compound; symmetry; theory; formation enthalpy [eV atom⁻¹]; measured
NaBF4; Cmcm; GGA-PBE; -2.95; formation enthalpy = -1844.7 kJ/mol (298 K)